DFT results

According to TASK, neutral H_i in potassium hexabromoosmate (K2OsBr6) [Fm-3m] (supercell size: 36 atoms) has a density of states N(E) averaged over approximately E_F ± 0.4 eV of 0.344 states/eV per atom, a spin polarisation of the electronic states near the Fermi level of -99.91 %, a total spin moment m_s of the cell of 9 μ_B and a largest single-site spin moment (m_max) of 1.708 μ_B.